Relaxed structures from a DFT study of the reaction Ge-H* + AlMe3 → Ge-AlMe2* + CH4 (ligand exchange on a hydrogen-ended surface) on Ge(111), with one H on each top Ge atom

They can include metastable forms and reference structures, such as a clean host or a free molecule. Learned potentials proposed many of the starting structures, and made any amorphous part.

A slab (AlC3Ge54H27), relaxed in r2SCAN+rVV10 with the first 27 atoms held:
85
Lattice="11.9997 0 0 -5.9999 10.3921 0 0 0 27.5" pbc="T T F"
H 0 0 6
H 4 0 6
H 8 0 6
H -2 3.464 6
H 2 3.464 6
H 6 3.464 6
H -4 6.928 6
H 0 6.928 6
H 4 6.928 6
Ge 0 0 7.541
Ge 4 0 7.541
Ge 8 0 7.541
Ge -2 3.464 7.541
Ge 2 3.464 7.541
Ge 6 3.464 7.541
Ge -4 6.928 7.541
Ge 0 6.928 7.541
Ge 4 6.928 7.541
Ge 0 2.309 8.358
Ge 4 2.309 8.358
Ge 8 2.309 8.358
Ge -2 5.773 8.358
Ge 2 5.773 8.358
Ge 6 5.773 8.358
Ge -4 9.237 8.358
Ge 0 9.237 8.358
Ge 4 9.237 8.358
Ge 0.003 2.308 10.794
Ge 4.001 2.307 10.795
Ge 7.999 2.306 10.793
Ge -1.999 5.77 10.797
Ge 2.002 5.771 10.794
Ge 6 5.773 10.797
Ge -3.997 9.236 10.797
Ge 0.004 9.233 10.793
Ge 4.001 9.24 10.793
Ge 6.001 1.148 11.609
Ge 2.004 1.152 11.614
Ge 10.001 1.156 11.609
Ge 0.003 4.615 11.614
Ge 4.002 4.616 11.614
Ge 8.001 4.614 11.612
Ge -1.994 8.079 11.614
Ge 2.007 8.08 11.608
Ge 6.001 8.083 11.613
Ge 6.001 1.144 14.046
Ge 9.998 1.156 14.046
Ge 2.01 8.081 14.045
Ge 2.003 1.152 14.053
Ge 0.007 4.615 14.054
Ge 4.004 4.614 14.054
Ge 7.997 4.591 14.056
Ge -1.973 8.083 14.058
Ge 5.986 8.097 14.058
Ge -0.002 0.013 14.84
Ge 5.993 3.445 14.839
Ge -1.991 3.46 14.843
Ge 2.006 3.459 14.839
Ge -3.996 6.923 14.766
Ge 0.024 6.92 14.84
Ge 4.003 6.92 14.844
Ge -1.998 10.39 14.843
Ge 2.005 10.388 14.833
H -3.995 6.92 16.333
H -0.016 0.029 16.377
H 5.989 3.423 16.376
H -1.994 3.454 16.384
H 2.009 3.457 16.38
H 0.049 6.924 16.376
H 4.003 6.925 16.385
H -1.99 10.387 16.384
H 2.008 10.386 16.374
H 5.978 5.331 18.05
H -1.608 5.961 18.046
H 7.473 4.391 18.13
H -1.542 7.725 18.131
H 6.08 8.643 18.126
H -4.358 9.468 18.053
Al -3.996 6.919 18.355
C 6.958 5.269 18.532
C -2.044 6.839 18.532
C -4.904 8.649 18.532
H 6.768 5.059 19.591
H -1.765 6.776 19.59
H -4.995 8.917 19.592

A slab (AlC3Ge54H27), relaxed in r2SCAN+rVV10 with the first 27 atoms held:
85
Lattice="11.9997 0 0 -5.9999 10.3921 0 0 0 27.5" pbc="T T F"
H 0 0 6
H 4 0 6
H 8 0 6
H -2 3.464 6
H 2 3.464 6
H 6 3.464 6
H -4 6.928 6
H 0 6.928 6
H 4 6.928 6
Ge 0 0 7.541
Ge 4 0 7.541
Ge 8 0 7.541
Ge -2 3.464 7.541
Ge 2 3.464 7.541
Ge 6 3.464 7.541
Ge -4 6.928 7.541
Ge 0 6.928 7.541
Ge 4 6.928 7.541
Ge 0 2.309 8.358
Ge 4 2.309 8.358
Ge 8 2.309 8.358
Ge -2 5.773 8.358
Ge 2 5.773 8.358
Ge 6 5.773 8.358
Ge -4 9.237 8.358
Ge 0 9.237 8.358
Ge 4 9.237 8.358
Ge 0.003 2.308 10.794
Ge 4.002 2.308 10.794
Ge 8.005 2.307 10.792
Ge -1.996 5.773 10.797
Ge 2.003 5.771 10.794
Ge 6.003 5.77 10.797
Ge -3.999 9.237 10.796
Ge 0.002 9.239 10.792
Ge 3.999 9.234 10.792
Ge 10.006 1.148 11.606
Ge 2.003 1.153 11.613
Ge 6.006 1.156 11.606
Ge 0.005 4.617 11.613
Ge 4.004 4.615 11.613
Ge 8.006 4.614 11.614
Ge -1.995 8.084 11.613
Ge 2 8.08 11.607
Ge 6.001 8.08 11.612
Ge 10.007 1.144 14.042
Ge 6.011 1.156 14.042
Ge 1.999 8.081 14.043
Ge 2.006 1.153 14.053
Ge 0.007 4.613 14.053
Ge 4.005 4.615 14.053
Ge 8.014 4.592 14.059
Ge -1.976 8.098 14.057
Ge 5.981 8.086 14.055
Ge 0.008 -0.001 14.841
Ge 4.014 0.015 14.838
Ge -1.979 3.444 14.838
Ge 2.008 3.46 14.839
Ge 6.004 3.459 14.842
Ge -3.993 6.925 14.763
Ge 0.01 6.92 14.842
Ge 3.988 6.921 14.838
Ge 2.007 10.388 14.831
H -3.997 6.926 16.329
H 4.035 0.034 16.374
H -1.968 3.413 16.374
H 6.01 3.448 16.383
H 2.01 3.458 16.379
H 0.015 6.927 16.383
H 3.965 6.926 16.374
H -5.998 10.388 16.382
H 2.009 10.388 16.372
H -1.949 5.344 18.001
H 5.643 5.967 18.02
H -3.622 9.474 18.023
H 8.566 4.396 18.142
H -2.055 8.664 18.13
H 5.566 7.727 18.153
Al -3.973 6.927 18.334
C -2.914 5.284 18.512
C 6.076 6.835 18.525
C -3.078 8.664 18.517
H -2.693 5.099 19.569
H 5.808 6.741 19.584
H -3.011 8.937 19.577

A slab (AlC3Ge54H27), relaxed in r2SCAN+rVV10 with the first 27 atoms held:
85
Lattice="11.9997 0 0 -5.9999 10.3921 0 0 0 27.5" pbc="T T F"
H 0 0 6
H 4 0 6
H 8 0 6
H -2 3.464 6
H 2 3.464 6
H 6 3.464 6
H -4 6.928 6
H 0 6.928 6
H 4 6.928 6
Ge 0 0 7.541
Ge 4 0 7.541
Ge 8 0 7.541
Ge -2 3.464 7.541
Ge 2 3.464 7.541
Ge 6 3.464 7.541
Ge -4 6.928 7.541
Ge 0 6.928 7.541
Ge 4 6.928 7.541
Ge 0 2.309 8.358
Ge 4 2.309 8.358
Ge 8 2.309 8.358
Ge -2 5.773 8.358
Ge 2 5.773 8.358
Ge 6 5.773 8.358
Ge -4 9.237 8.358
Ge 0 9.237 8.358
Ge 4 9.237 8.358
Ge 0.004 2.308 10.794
Ge 4.003 2.308 10.794
Ge 8 2.305 10.792
Ge -1.997 5.769 10.797
Ge 2.003 5.771 10.794
Ge 6.002 5.772 10.796
Ge -3.995 9.236 10.797
Ge 0.006 9.233 10.793
Ge 4.004 9.239 10.792
Ge 6.002 1.148 11.609
Ge 2.005 1.153 11.613
Ge 10.002 1.155 11.608
Ge 0.005 4.615 11.613
Ge 4.004 4.616 11.613
Ge 8.002 4.613 11.613
Ge -1.992 8.079 11.613
Ge 2.01 8.08 11.608
Ge 6.004 8.083 11.612
Ge 6.004 1.143 14.046
Ge 10.001 1.156 14.045
Ge 2.014 8.081 14.045
Ge 2.006 1.152 14.053
Ge 0.009 4.615 14.053
Ge 4.006 4.614 14.052
Ge 8 4.591 14.056
Ge -1.969 8.084 14.057
Ge 5.99 8.096 14.056
Ge 0.001 0.013 14.838
Ge 5.996 3.445 14.839
Ge -1.987 3.46 14.842
Ge 2.009 3.459 14.839
Ge -3.992 6.923 14.763
Ge 0.029 6.92 14.838
Ge 4.007 6.92 14.843
Ge -1.995 10.389 14.844
Ge 2.008 10.387 14.834
H -3.993 6.918 16.329
H -0.015 0.031 16.375
H 5.99 3.42 16.375
H -1.99 3.455 16.383
H 2.012 3.458 16.38
H 0.058 6.924 16.375
H 4.006 6.925 16.384
H -1.987 10.386 16.385
H 2.012 10.385 16.375
H -1.553 6.034 18.025
H -4.416 9.445 18.01
H 7.578 4.374 18.117
H 6.05 5.261 18.075
H -1.538 7.799 18.127
H 6.048 8.581 18.145
Al -3.969 6.916 18.341
C 7.042 5.231 18.533
C -2.015 6.895 18.517
C -4.925 8.622 18.52
H 6.885 5.012 19.596
H -1.738 6.828 19.576
H -4.989 8.906 19.576

A slab (AlC2Ge54H23), relaxed in r2SCAN+rVV10 with the first 27 atoms held:
80
Lattice="11.9997 0 0 -5.9999 10.3921 0 0 0 27.5" pbc="T T F"
H 0 0 6
H 4 0 6
H 8 0 6
H -2 3.464 6
H 2 3.464 6
H 6 3.464 6
H -4 6.928 6
H 0 6.928 6
H 4 6.928 6
Ge 0 0 7.541
Ge 4 0 7.541
Ge 8 0 7.541
Ge -2 3.464 7.541
Ge 2 3.464 7.541
Ge 6 3.464 7.541
Ge -4 6.928 7.541
Ge 0 6.928 7.541
Ge 4 6.928 7.541
Ge 0 2.309 8.358
Ge 4 2.309 8.358
Ge 8 2.309 8.358
Ge -2 5.773 8.358
Ge 2 5.773 8.358
Ge 6 5.773 8.358
Ge -4 9.237 8.358
Ge 0 9.237 8.358
Ge 4 9.237 8.358
Ge 0.001 2.309 10.794
Ge 4.001 2.309 10.794
Ge 8.005 2.312 10.795
Ge -2 5.775 10.794
Ge 2.001 5.771 10.794
Ge 6.002 5.771 10.793
Ge -3.996 9.236 10.793
Ge 0 9.235 10.793
Ge 4.003 9.235 10.796
Ge 2.002 1.153 11.609
Ge 6.006 1.153 11.6
Ge 10.004 1.152 11.615
Ge 0.001 4.617 11.611
Ge 4.003 4.617 11.614
Ge 8.003 4.621 11.616
Ge -1.997 8.082 11.615
Ge 2.002 8.081 11.608
Ge 6.007 8.078 11.608
Ge 2.005 1.152 14.049
Ge 6.007 1.153 14.035
Ge 2.002 8.079 14.047
Ge 6.03 8.059 14.049
Ge 10.007 1.148 14.059
Ge 0 4.618 14.051
Ge 4.003 4.614 14.055
Ge 7.998 4.645 14.058
Ge -2.022 8.072 14.056
Ge 2.001 3.46 14.833
Ge 6.01 3.457 14.826
Ge 9.995 3.465 14.826
Ge -0.004 6.93 14.825
Ge 4.009 6.928 14.824
Ge -5.988 10.373 14.828
Ge -1.988 10.39 14.82
Ge 2.003 10.387 14.829
Ge -3.987 6.926 14.953
H 4.022 0.025 16.361
H 6.004 3.428 16.368
H -2.001 3.477 16.372
H 2.003 3.456 16.376
H 0 6.918 16.37
H 4.001 6.937 16.369
H -5.976 10.361 16.376
H 1.996 10.386 16.373
Al 7.928 6.987 17.431
H 5.739 5.686 17.817
H -1.949 8.364 17.913
C 6.692 5.788 18.34
H 7.12 4.78 18.392
C -2.931 8.252 18.375
H -3.393 9.245 18.361
H 6.49 6.107 19.366
H -2.791 7.976 19.423

A slab (AlC2Ge54H23), relaxed in r2SCAN+rVV10 with the first 27 atoms held:
80
Lattice="11.9997 0 0 -5.9999 10.3921 0 0 0 27.5" pbc="T T F"
H 0 0 6
H 4 0 6
H 8 0 6
H -2 3.464 6
H 2 3.464 6
H 6 3.464 6
H -4 6.928 6
H 0 6.928 6
H 4 6.928 6
Ge 0 0 7.541
Ge 4 0 7.541
Ge 8 0 7.541
Ge -2 3.464 7.541
Ge 2 3.464 7.541
Ge 6 3.464 7.541
Ge -4 6.928 7.541
Ge 0 6.928 7.541
Ge 4 6.928 7.541
Ge 0 2.309 8.358
Ge 4 2.309 8.358
Ge 8 2.309 8.358
Ge -2 5.773 8.358
Ge 2 5.773 8.358
Ge 6 5.773 8.358
Ge -4 9.237 8.358
Ge 0 9.237 8.358
Ge 4 9.237 8.358
Ge 0.003 2.308 10.795
Ge 4.001 2.307 10.794
Ge 8.002 2.312 10.793
Ge -2 5.771 10.795
Ge 2.002 5.771 10.795
Ge 6.003 5.771 10.795
Ge -3.998 9.236 10.794
Ge 0 9.233 10.796
Ge 4.003 9.233 10.795
Ge 2.003 1.151 11.616
Ge 6.005 1.152 11.602
Ge 10.002 1.152 11.604
Ge 0.002 4.617 11.611
Ge 4.004 4.617 11.611
Ge 8.003 4.618 11.62
Ge -2.001 8.078 11.613
Ge 2.003 8.079 11.615
Ge 6.007 8.079 11.611
Ge 6.006 1.151 14.038
Ge 10.003 1.151 14.04
Ge 2.003 1.152 14.059
Ge 0.001 4.615 14.051
Ge 4.006 4.615 14.051
Ge 8.003 4.644 14.063
Ge -2.026 8.069 14.054
Ge 2.004 8.077 14.058
Ge 6.034 8.07 14.052
Ge 2.005 3.463 14.834
Ge 6.011 3.458 14.824
Ge 9.999 3.458 14.824
Ge -0.008 6.928 14.826
Ge 4.02 6.927 14.826
Ge -1.988 10.385 14.823
Ge 2.006 10.39 14.829
Ge 5.999 10.384 14.827
Ge -3.995 6.921 14.956
H 4.039 0.004 16.366
H 8.007 0.006 16.372
H 11.978 0.001 16.37
H -1.98 3.44 16.367
H 5.993 3.44 16.367
H 2.007 3.465 16.378
H -0.017 6.92 16.373
H 4.034 6.921 16.373
Al -4.004 7.005 17.436
H -3.918 9.589 17.664
H 7.17 4.704 18.162
H 8.915 4.738 18.162
C -4.073 8.736 18.325
C 8.031 5.327 18.421
H -5.05 8.867 18.803
H -3.327 8.786 19.126
H 8.028 5.473 19.504

A slab (AlC2Ge54H23), relaxed in r2SCAN+rVV10 with the first 27 atoms held:
80
Lattice="11.9997 0 0 -5.9999 10.3921 0 0 0 27.5" pbc="T T F"
H 0 0 6
H 4 0 6
H 8 0 6
H -2 3.464 6
H 2 3.464 6
H 6 3.464 6
H -4 6.928 6
H 0 6.928 6
H 4 6.928 6
Ge 0 0 7.541
Ge 4 0 7.541
Ge 8 0 7.541
Ge -2 3.464 7.541
Ge 2 3.464 7.541
Ge 6 3.464 7.541
Ge -4 6.928 7.541
Ge 0 6.928 7.541
Ge 4 6.928 7.541
Ge 0 2.309 8.358
Ge 4 2.309 8.358
Ge 8 2.309 8.358
Ge -2 5.773 8.358
Ge 2 5.773 8.358
Ge 6 5.773 8.358
Ge -4 9.237 8.358
Ge 0 9.237 8.358
Ge 4 9.237 8.358
Ge 0.003 2.308 10.794
Ge 4.002 2.308 10.795
Ge 8 2.31 10.795
Ge -1.997 5.77 10.793
Ge 2.002 5.771 10.795
Ge 6.004 5.773 10.795
Ge -3.999 9.235 10.794
Ge 0.001 9.235 10.796
Ge 4.005 9.233 10.793
Ge 2.004 1.152 11.61
Ge 6.003 1.152 11.614
Ge 10.002 1.15 11.599
Ge 0.004 4.616 11.614
Ge 4.005 4.617 11.611
Ge 8.004 4.619 11.614
Ge -2 8.077 11.61
Ge 2.005 8.08 11.608
Ge 6.006 8.08 11.616
Ge 10.004 1.149 14.034
Ge 2.007 8.078 14.047
Ge 2.004 1.151 14.05
Ge 6.005 1.15 14.056
Ge 0.006 4.613 14.056
Ge 4.008 4.617 14.051
Ge 8.012 4.644 14.055
Ge -2.02 8.06 14.051
Ge 6.033 8.069 14.057
Ge 2.01 3.46 14.834
Ge 6.018 3.467 14.826
Ge 10.002 3.453 14.822
Ge 0.002 6.928 14.825
Ge 4.016 6.929 14.826
Ge -5.998 10.386 14.822
Ge -1.997 10.376 14.825
Ge 2.011 10.387 14.828
Ge 8.001 6.923 14.955
H -0.007 0.02 16.364
H 10.014 3.421 16.364
H 2.013 3.457 16.377
H 6.017 3.476 16.373
H 0.015 6.936 16.37
H 4.012 6.918 16.371
H -2.004 10.367 16.373
H 2.022 10.386 16.371
Al -3.918 6.953 17.434
H -1.726 5.656 17.814
H 5.907 8.22 17.966
C -2.684 5.742 18.33
H -4.691 9.205 18.317
H 8.89 4.732 18.354
C 6.914 8.186 18.388
H -2.494 6.039 19.365
H 6.836 7.939 19.45

A slab (AlC2Ge54H23), relaxed in r2SCAN+rVV10 with the first 27 atoms held:
80
Lattice="11.9997 0 0 -5.9999 10.3921 0 0 0 27.5" pbc="T T F"
H 0 0 6
H 4 0 6
H 8 0 6
H -2 3.464 6
H 2 3.464 6
H 6 3.464 6
H -4 6.928 6
H 0 6.928 6
H 4 6.928 6
Ge 0 0 7.541
Ge 4 0 7.541
Ge 8 0 7.541
Ge -2 3.464 7.541
Ge 2 3.464 7.541
Ge 6 3.464 7.541
Ge -4 6.928 7.541
Ge 0 6.928 7.541
Ge 4 6.928 7.541
Ge 0 2.309 8.358
Ge 4 2.309 8.358
Ge 8 2.309 8.358
Ge -2 5.773 8.358
Ge 2 5.773 8.358
Ge 6 5.773 8.358
Ge -4 9.237 8.358
Ge 0 9.237 8.358
Ge 4 9.237 8.358
Ge 0.005 2.308 10.794
Ge 4.002 2.309 10.796
Ge 8.003 2.308 10.793
Ge -1.999 5.769 10.795
Ge 2.003 5.773 10.795
Ge 6.008 5.77 10.795
Ge -3.996 9.237 10.794
Ge 0.005 9.232 10.796
Ge 4.006 9.231 10.798
Ge 6.007 1.15 11.604
Ge 2.005 1.153 11.617
Ge 10.004 1.15 11.608
Ge 0.005 4.617 11.612
Ge 4.005 4.619 11.611
Ge 8.006 4.615 11.619
Ge -1.996 8.078 11.614
Ge 2.007 8.079 11.621
Ge 6.01 8.076 11.615
Ge 6.009 1.149 14.04
Ge 10.007 1.151 14.048
Ge 2.011 1.153 14.061
Ge 0.005 4.615 14.054
Ge 4.009 4.614 14.053
Ge 8.005 4.641 14.06
Ge -2.019 8.071 14.056
Ge 2.01 8.077 14.065
Ge 6.037 8.065 14.056
Ge -1.998 3.462 14.831
Ge 2.009 3.463 14.84
Ge 6.014 3.456 14.827
Ge -0.004 6.928 14.833
Ge 4.022 6.925 14.833
Ge -5.992 10.383 14.828
Ge -1.984 10.385 14.832
Ge 2.01 10.39 14.834
Ge -3.986 6.918 14.954
H 4.04 0.007 16.374
H 8.007 0.006 16.377
H 5.999 3.438 16.37
H -1.978 3.459 16.376
H 2.011 3.463 16.383
H -0.014 6.92 16.38
H 4.037 6.918 16.38
H 5.994 10.391 16.373
Al 7.985 6.948 17.434
H -4.095 9.499 17.801
H 8.047 4.413 17.892
C -3.688 8.641 18.34
H 6.544 5.121 18.443
C 7.626 5.289 18.389
H -2.608 8.813 18.42
H 7.998 5.318 19.416
H -4.09 8.649 19.357

A slab (AlC2Ge54H23), relaxed in r2SCAN+rVV10 with the first 27 atoms held:
80
Lattice="11.9997 0 0 -5.9999 10.3921 0 0 0 27.5" pbc="T T F"
H 0 0 6
H 4 0 6
H 8 0 6
H -2 3.464 6
H 2 3.464 6
H 6 3.464 6
H -4 6.928 6
H 0 6.928 6
H 4 6.928 6
Ge 0 0 7.541
Ge 4 0 7.541
Ge 8 0 7.541
Ge -2 3.464 7.541
Ge 2 3.464 7.541
Ge 6 3.464 7.541
Ge -4 6.928 7.541
Ge 0 6.928 7.541
Ge 4 6.928 7.541
Ge 0 2.309 8.358
Ge 4 2.309 8.358
Ge 8 2.309 8.358
Ge -2 5.773 8.358
Ge 2 5.773 8.358
Ge 6 5.773 8.358
Ge -4 9.237 8.358
Ge 0 9.237 8.358
Ge 4 9.237 8.358
Ge 0.002 2.308 10.795
Ge 4.002 2.308 10.794
Ge 8.003 2.308 10.795
Ge -1.998 5.773 10.794
Ge 2.003 5.771 10.794
Ge 6.002 5.772 10.793
Ge -3.996 9.234 10.795
Ge 0 9.234 10.792
Ge 4.007 9.235 10.796
Ge 2.003 1.151 11.611
Ge 6.004 1.151 11.605
Ge 10.005 1.151 11.615
Ge 0.003 4.616 11.611
Ge 4.004 4.616 11.614
Ge 8.003 4.619 11.609
Ge -1.996 8.079 11.615
Ge 2.004 8.082 11.602
Ge 6.009 8.077 11.616
Ge 6.007 1.15 14.043
Ge 7.999 4.646 14.048
Ge 2.004 8.08 14.037
Ge 2.007 1.149 14.051
Ge 10.007 1.15 14.058
Ge 0.005 4.617 14.052
Ge 4.005 4.613 14.057
Ge -2.017 8.064 14.056
Ge 6.028 8.058 14.059
Ge 2.005 3.458 14.835
Ge 6.014 3.458 14.825
Ge 9.995 3.469 14.823
Ge 0.005 6.929 14.824
Ge 4.004 6.928 14.824
Ge -5.989 10.375 14.829
Ge -1.99 10.381 14.823
Ge 2.006 10.385 14.829
Ge -3.987 6.926 14.953
H 4.01 0 16.367
H 6.016 3.437 16.368
H -2.004 3.485 16.372
H 2.009 3.457 16.378
H 0.026 6.925 16.367
H 3.979 6.939 16.367
H -5.979 10.375 16.376
H 2.001 10.376 16.372
Al 8.033 6.756 17.426
H 5.66 5.742 17.687
H -1.937 8.262 17.938
C 6.532 5.897 18.323
H -1.65 6.611 18.448
C -2.412 7.398 18.407
H 6.84 4.913 18.696
H 6.217 6.476 19.197
H -2.659 7.657 19.44
